First-principles data

According to HSE, C12H10Br2FeN2O6 (P21/c) has an electronic permittivity of 3.06, a refractive index of 1.75, a birefringence of 0.303, a reflectance below the gap of 0.074 and an electronic polarisability of 33.9 Å³ per formula unit.
At the r2SCAN+U and HSE06 level, O8 Sr1 Ti4 (P-1) shows an electronic permittivity of 3.94, an ionic permittivity of 20.1, a refractive index of 1.98, a birefringence of 0.565, a reflectance below the gap of 0.109 and an electronic polarisability of 22.0 Å³ per formula unit.
According to r2SCAN and r2SCAN+rVV10, CuC2NH2Br (P-1) has an electronic permittivity of 4.23, an ionic permittivity of 1.02, a refractive index of 2.06, a birefringence of 0.384, a reflectance below the gap of 0.120 and an electronic polarisability of 11.5 Å³ per formula unit.
At the r2SCAN and r2SCAN+rVV10 level, P1 Rh1 S4 (P-1) shows an electronic permittivity of 7.06, an ionic permittivity of 1.45, a refractive index of 2.66, a birefringence of 1.127, a reflectance below the gap of 0.205 and an electronic polarisability of 20.6 Å³ per formula unit.
According to r²SCAN, YBiSn2O7 (Imma) (remark: has imaginary modes) has an electronic permittivity of 4.69, a refractive index of 2.17, a birefringence of 0.017, a reflectance below the gap of 0.136, an electronic polarisability of 19.1 Å³ per formula unit and a highest polar longitudinal frequency of 705 cm-1.
At the PBEsol+U level, Ce2Ti2O5S2 (I4/mmm) (remark: has imaginary modes) shows an electronic permittivity of 7.39, a refractive index of 2.72, a birefringence of 0.082, a reflectance below the gap of 0.214, an electronic polarisability of 27.9 Å³ per formula unit and a highest polar longitudinal frequency of 1004 cm-1.
At the HSE level, TbCoO3 (Pnma) shows an electronic permittivity of 5.68, a refractive index of 2.38, a birefringence of 0.047, a reflectance below the gap of 0.167 and an electronic polarisability of 7.49 Å³ per formula unit.
At the r²SCAN level, O1 Se1 Zr1 (P2_13) shows an electronic permittivity of 8.21, an ionic permittivity of 10.5, a refractive index of 2.87, a birefringence of 0.000, a reflectance below the gap of 0.233 and an electronic polarisability of 8.42 Å³ per formula unit.
According to r2SCAN and HSE06, Cd2Ru2O7 (Fd-3m) has an electronic permittivity of 9.86, an ionic permittivity of 28.1, a refractive index of 3.14, a birefringence of 0.000, a reflectance below the gap of 0.267 and an electronic polarisability of 23.2 Å³ per formula unit.
At the r²SCAN level, Ca1 Ga2 O4 (Ama2) (remark: has imaginary modes) shows an electronic permittivity of 3.20, a refractive index of 1.79, a birefringence of 0.042, a reflectance below the gap of 0.080, an electronic polarisability of 9.66 Å³ per formula unit and a highest polar longitudinal frequency of 775 cm-1. Measurements on Ca1 Ga2 O4 (phase not stated) find a refractive index of 1.778 (at 589 nm, greatest principal value).
At the HSE level, Ag1 Cu1 S1 (Pnma) shows an electronic permittivity of 8.20, a refractive index of 2.86, a birefringence of 0.247, a reflectance below the gap of 0.233 and an electronic polarisability of 9.00 Å³ per formula unit.
At the r²SCAN level, Ba1 Ge1 O3 (P-62m) shows an electronic permittivity of 3.01, an ionic permittivity of 5.92, a refractive index of 1.74, a birefringence of 0.101, a reflectance below the gap of 0.072 and an electronic polarisability of 8.63 Å³ per formula unit. In experiments on Ba1 Ge1 O3 (hexagonal), the refractive index is 1.678 (at 589 nm, least principal value).